Compound	System	Functional	Remark	Defect-induced initial-state Si 2p CLS of a single atom at 1.5 Å from the centre of the defect [eV]	Defect-induced initial-state Si 2p CLS of a single atom at 2.3 Å from the centre of the defect [eV]	Initial-state ΔBE(O 1s) due to the defect (single atom, lower ΔBE of 2 site types 2.5 Å from defect center) [eV]	Defect-induced initial-state O 1s binding-energy shift for one atom 2.5 Å from the defect center (higher-valued of 2 site types at that distance) [eV]	Defect-induced initial-state O 1s CLS of a single atom at 2.9 Å from the centre of the defect [eV]	Defect-induced initial-state Si 2p CLS of a single atom at 2.9 Å from the centre of the defect [eV]
(001)Si/SiO2 structure (model no. 2)	interstitial H (charge 0; spin moment 1 μB; 0.1 Å into the Si from the interface; nearest its centre are H at 0.0 Å, Si at 1.5 Å and Si at 2.3 Å) in a stack	PBEsol on HSE06 geometries	atoms' shifts narrowly missed their lab check; one small model of the interface	-0.33	-0.10	-0.04	0.05	0.04	-0.01